Calculated properties

## wurtzite GaN (P63mc), interstitial Fe, charge +1, spin 3/2, about C3v symmetry, nucleus: Ga with 4 N at 1.94 to 1.95 Å, 4.04 Å from the atom with the most spin, mean of 3 alike
HSE06 results
remark: the isotropic part lacks core polarization
gallium-69 contact hyperfine constant: 30.3 MHz
dipolar hyperfine coupling T(⁶⁹Ga) (A∥ = A_iso + 2T): 1.48 MHz

## monoclinic ZnGaInO4 (No. 10), sulfur substituting for oxygen, Ga and Zn ordered in rows, charge +3, spin 1/2, on the O site with 3 In and 1 Zn at a mean 2.12 Å, about C1 symmetry, nucleus: Ga with 5 O at 1.86 to 2.15 Å, 4.13 Å from the atom with the most spin
HSE06 results
remark: this charge is never the stable one; the isotropic part lacks core polarization
gallium-69 contact hyperfine constant: -4.40 MHz
dipolar hyperfine coupling T(⁶⁹Ga) (A∥ = A_iso + 2T): -0.22 MHz

## cubic GaP, vacant gallium site, charge 0, spin 3/2, about Td symmetry, nucleus: Ga with 4 P at 2.36 Å, 7.16 Å from the atom with the most spin, mean of 4 alike
HSE06 results
remark: the isotropic part lacks core polarization
gallium-69 contact hyperfine constant: -0.74 MHz
dipolar hyperfine coupling T(⁶⁹Ga) (A∥ = A_iso + 2T): 0.02 MHz

## β-Ga2O3 (C2/m), Zn on Ga's site, charge +1, spin 1, on the Ga site with 4 O at a mean 1.84 Å, about Cs symmetry, nucleus: Ga with 4 O at 1.81 to 1.91 Å, 1.91 Å from the atom with the most spin, mean of 2 alike
DD-PBE0 on HSE06 geometries results
remark: the isotropic part lacks core polarization
gallium-69 contact hyperfine constant: -31.9 MHz
dipolar hyperfine coupling T(⁶⁹Ga) (A∥ = A_iso + 2T): 0.43 MHz

## zinc blende GaAs (No. 216), nitrogen substituting for arsenic paired with a vacant gallium site, charge -2, spin 1/2, about C1 symmetry, nucleus: Ga with 4 As at 2.46 to 2.50 Å, 2.47 Å from the atom with the most spin
DD-PBE0 on HSE06 geometries results
remark: the isotropic part lacks core polarization
gallium-69 contact hyperfine constant: 29.2 MHz
dipolar hyperfine coupling T(⁶⁹Ga) (A∥ = A_iso + 2T): 9.62 MHz